At the HSE06 (relaxed in HSE06) level, interstitial hydrogen in amorphous indium gallium zinc oxide (In:Ga:Zn = 4:2:3) (remark: a learned potential made the glass; not checked against measurements; the RPA puts such levels lower in energy) shows a s.d. across samples of the charge transition level (CTL) for +1/-1 (each charge at its own lowest-energy site, hydride-only data for charge -1) of 0.19 eV.